Calculated properties

transition-state theory on r²SCAN+rVV10 gives the reaction SiH2CH3* → SiH* + CH4(g) (elimination from an adsorbed fragment; the group's CH3 leaves with one of its own H atoms) at two bonded surface atoms (Si-SiH2CH3 and Si-H) on Si(110) surface with all other surface sites capped by H (1.25 nm² cell) (remark: not checked against measurements) a common logarithm of the rate constant in s⁻¹ for going from the path's initial state over the barrier at 400 °C of -6.7, a common logarithm of the rate constant in s⁻¹ for going from the path's initial state over the barrier at 600 °C of -2.0, a common logarithm of the rate constant in s⁻¹ for going from the path's initial state over the barrier at 800 °C of 0.9 and a common logarithm of the rate constant in s⁻¹ for going from the path's initial state over the barrier at 1000 °C of 2.9.
transition-state theory on r²SCAN+rVV10 gives the reaction SbH3(g) → SbH2* + H* (dissociative adsorption) at the two atoms of one dimer (bare Ge and bare Ge) on otherwise H-covered Si(001)-2×1 (2.36 nm² cell) (remark: this method missed its lab check on barriers) a common logarithm of the rate constant in s⁻¹ for the adsorbed reactant to cross the barrier at 800 °C of 10.1 and a common logarithm of the rate constant in s⁻¹ for the adsorbed reactant to cross the barrier at 1000 °C of 10.4.
transition-state theory on HSE06-D3(BJ)//r²SCAN+rVV10 gives the reaction O-InMe2* + O3 → O-InMe(OOOMe)* (oxidant's insertion; following O-H* + InMe3 → O-InMe2* + CH4; the grafted In is bonded to one O and one OH of the surface) on hydroxylated (101) surface of α-cristobalite SiO₂, 4.9 OH nm⁻², all single silanols (1.63 nm² cell) (remark: not checked against measurements; one determinant describes ozone poorly; the surface has already gained unpaired spins) a common logarithm of the rate constant in s⁻¹ for the adsorbed reactant to cross the barrier at 100 °C of 11.6, a common logarithm of the rate constant in s⁻¹ for the adsorbed reactant to cross the barrier at 200 °C of 11.8, a common logarithm of the rate constant in s⁻¹ for the adsorbed reactant to cross the barrier at 300 °C of 12.0 and a common logarithm of the rate constant in s⁻¹ for the adsorbed reactant to cross the barrier at 400 °C of 12.1.